Calculated properties

gas-phase reaction [Ga(OEt)3]2 → 2 Ga(OEt)3 | a collision-limit estimate on ωB97M-V//PBE0-D3(BJ) (remark: not checked against measurements) | log₁₀ of the upper-bound high-pressure-limit rate coefficient in s⁻¹ at 200 °C: -3.6 | log₁₀ of the upper-bound high-pressure-limit rate coefficient in s⁻¹ at 300 °C: 0.5 | log₁₀ of the upper-bound high-pressure-limit rate coefficient in s⁻¹ at 400 °C: 3.3
gas-phase reaction Cu(NMe2) → Cu + NMe2 | a collision-limit estimate on ωB97M(2)//PBE0-D3(BJ) (remark: not checked against measurements) | log₁₀ of the upper-bound high-pressure-limit rate coefficient in s⁻¹ at 200 °C: -5.4 | log₁₀ of the upper-bound high-pressure-limit rate coefficient in s⁻¹ at 300 °C: -1.6 | log₁₀ of the upper-bound high-pressure-limit rate coefficient in s⁻¹ at 400 °C: 1.1